B3LYP-D4/C-PCM predicts that the first transition state in the aqueous cleavage of the Si-N bond of Si(OSiH3)3-NHSiH3 (a cluster model of silicon oxynitride) by H2PO4⁻ (3 further explicit waters, etchant at 1 mol/L, associative path; at this point: Si-O forms) has a Si-N bond distance (bond to the leaving group) of 1.719 Å, an abs(ν_imag) of 85 cm⁻¹, a forming Si–O bond distance of 2.265 Å and an angle θ between the incipient bond and the bond to the leaving group (LG) of 81 °.

ωB97X-D3(BJ) predicts that the transition state of the gas-phase ligand exchange Ti(N(CH3)2)4 + SiH2I2 → Ti(N(CH3)2)3I + SiH2IN(CH3)2 (singlet path) has a forming Si–N bond length of 1.89 Å and a Mayer bond order of the forming Si-N bond of 0.75.

B3LYP-D4/C-PCM predicts that the third intermediate along the aqueous H3PO4 etching pathway of SiCN, modeled as Si-N bond cleavage in the SiF3-N(CH3)2 cluster (3 further explicit waters, etchant at 1 mol/L, associative path; at this point: adduct) has a Si-N bond distance (bond to the leaving group) of 1.982 Å.

B3LYP-D4/C-PCM predicts that the fifth transition state in the aqueous cleavage of the Si-N bond of SiF3-N(SiH3)2 (a cluster model of silicon nitride) by HF (6 further explicit waters, etchant at 1 mol/L, associative path; at this point: Si-N breaks) has a Si-N bond distance (bond to the leaving group) of 2.922 Å and an abs(ν_imag) of 63 cm⁻¹.

B3LYP-D4/C-PCM predicts that the second transition state for Si–N bond cleavage in SiF3-NHSi(CH3)3 (SiCN cluster model) by H3PO4 in aqueous solution (3 further explicit waters, etchant at 1 mol/L, associative path; at this point: H transfer) has a Si-N bond distance (bond to the leaving group) of 1.765 Å and an abs(ν_imag) of 707 cm⁻¹.

B3LYP-D4/C-PCM predicts that the third intermediate in the aqueous cleavage of the Si-N bond of Si(NH2)F2-NHSiH3 (a cluster model of silicon nitride) by HO2⁻ (keeping its O-O bond) (3 further explicit waters, etchant at 1 mol/L, associative path; at this point: adduct) has a Si-N bond distance (bond to the leaving group) of 1.823 Å.

ωB97X-D3(BJ) gives an intermediate of the gas-phase protolysis SiH(N(CH3)2)3 + HI → SiHI(N(CH3)2)2 + HN(CH3)2 (singlet, whose only reacting bonds are the old Si-N and the new H-N) a Si–N distance (bond broken in the reaction) of 1.85 Å, a Mayer bond index of the Si-N bond that the reaction cleaves of 0.81, a H–I distance (bond broken in the reaction) of 2.20 Å, a Mayer bond index of the H-I bond that the reaction cleaves of 0.50, a Si–I distance (bond formed in the reaction) of 4.32 Å and a Si–I Mayer BO (bond made in the reaction) of 0.04.